DFT results

According to r2SCAN+rVV10, (Ba, Nb) co-doped monoclinic Hf0.5Zr0.5O2 (P21/c) with 6.25% Ba and 12.5% Nb on the cation sites (fully relaxed, single Hf13Zr13Nb4Ba2O64 SQS) (remark: the monoclinic phase is strongly distorted) has a Ba effective coordination number of 7.2, a d_mean(Ba), bond length of 2.529 Å, an O effective coordination number of 3.0 and a d_mean(O), bond length of 2.109 Å.